First-principles data

adsorbed CH3CH2CH3 on Mo(110) by optB88-vdW//rev-vdW-DF2 (remark: the same calculation in rev-vdW-DF2 missed its lab check on binding energies) → harmonic free energy of adsorption at 10 Pa (200 °C) 0.63 eV, harmonic free energy of adsorption at 10 Pa (300 °C) 0.84 eV, harmonic free energy of adsorption at 10 Pa (400 °C) 1.06 eV